DFT results

AsGe5Nb3 in #5
functional: PBEsol
enthalpy of formation: -0.44 eV per atom

CaPtSn2Si in I4mm
functional: PET-OMat-S (machine-learned potential)
enthalpy of formation: -0.53 eV per atom